{"compound": "orthorhombic CoCrO4", "space_group": "Cmcm", "system": "+2.4% isotropic strain within the (010) plane", "method": "DFT-PBE", "remark": "doubtful", "largest Cr–ligand distance in the first coordination shell [angstrom]": 1.775, "εzz (z normal to the (010) plane) [%]": -6.517}
{"compound": "rhombohedral Hg2SSe", "space_group": "R3m", "method": "DFT-PBEsol", "atomic volume [A^3/atom]": 27.2}
{"compound": "Ga3PAs2", "space_group": "Imm2", "method": "DFT-PBEsol", "calculated density [g/cm^3]": 4.960, "mean nearest-neighbour distance [angstrom]": 2.389, "cell parameter a [angstrom]": 3.952, "length of lattice vector b [angstrom]": 11.85, "c [angstrom]": 5.579, "mean Ga-site bond distance (CN = 4) [angstrom]": 2.418}
{"compound": "hexagonal CaClF", "space_group": "P6_3/mmc", "system": "ε_[1-100] = -0.75%, uniaxial", "method": "DFT-PBE", "electron band mass [m_e]": 0.56}
{"compound": "rhombohedral N5NbTi4", "space_group": "R-3m", "system": "+3% [0001] uniaxial strain, lateral dimensions fixed", "method": "DFT (LDA)", "average DOS within approximately ±0.2 eV of the Fermi level [states/eV per atom]": 0.413, "total energy per atom referenced to zero strain [meV atom⁻¹]": 13.37, "uniaxial stress (tension positive) [GPa]": 15.22}
{"compound": "tetragonal O6SnSr2Zr", "space_group": "I4/m", "method": "DFT-PBEsol", "calculated density [g/cm^3]": 5.914, "mean nearest-neighbour distance [angstrom]": 2.169, "cell parameter a [angstrom]": 5.720, "c [angstrom]": 8.258, "mean Sn-site bond distance (CN = 6) [angstrom]": 2.061}
{"compound": "trigonal LiS2Sb", "space_group": "P-3m1", "method": "rSCAN", "harmonic mean of the directional hole effective masses [m_e]": 0.680}
{"compound": "Ni2WSn", "space_group": "Fm-3m", "system": "on the lattice of Ni2MnSn", "method": "DFT-PBEsol", "average DOS within approximately ±0.2 eV of the Fermi level [states/eV per atom]": 1.056, "average Fermi velocity [10⁵ m/s]": 2.871, "highest spin moment of any atom [μ_B]": 0.000}
{"compound": "Dy4FeNi2Si12", "space_group": "Pmm2", "method": "DFT-PBE", "atomic volume [A^3/atom]": 17.0}
{"compound": "zinc-blende AlP", "system": "+3% isotropic strain within the (111) plane", "method": "GW (G₀W₀@PBE)", "computed minimum direct band gap [eV]": 3.398, "experiment": "unstrained AlP (F-43m): smallest direct gap 3.6 eV (298 K)"}
{"compound": "MnZnOTe", "space_group": "P3m1", "system": "+2% biaxial strain in the (0001) plane", "method": "DFT-PBE", "atomic volume [A^3/atom]": 21.2}
{"compound": "rhombohedral Cu3Ni2", "space_group": "R-3m", "system": "ε_[0001] = +1%, uniaxial", "method": "DFT-PBEsol", "average transverse strain [%]": -0.241}
{"compound": "InAl5", "space_group": "P2/m", "system": "+1.2% uniaxial strain along [001]", "method": "DFT-PBE", "computed VBM–CBM gap [eV]": 0.00}
{"compound": "orthorhombic HfO4Si", "space_group": "Cmmm", "method": "DFT-PBEsol", "electron band mass [m_e]": 0.52}
{"compound": "orthorhombic Bi5Ga6Sb", "space_group": "Pmm2", "system": "ε_[100] = +1.6%, uniaxial", "method": "DFT-PBEsol", "average DOS within approximately ±0.4 eV of the Fermi level [states/eV per atom]": 0.102, "total energy per atom referenced to zero strain [meV atom⁻¹]": 1.451, "uniaxial stress (tension positive) [GPa]": 0.883}
{"compound": "orthorhombic AuNi5Zn6", "space_group": "Pmmm", "system": "+2% isotropic strain within the (100) plane", "method": "DFT-PBEsol", "average DOS within approximately ±0.4 eV of the Fermi level [states/eV per atom]": 0.372, "total energy per atom referenced to zero strain [meV atom⁻¹]": 3.573, "average in-plane normal stress (+ tensile, − compressive) [GPa]": 2.156}